DFT results

At the LDA level, trigonal Se (remark: doubtful: the gap is so narrow that the bands may be inverted) shows a m$_e$* of 0.05 m₀. At the PBE level, NiGaAs (F-43m) shows a volume per atom of 16.1 Å^3/atom.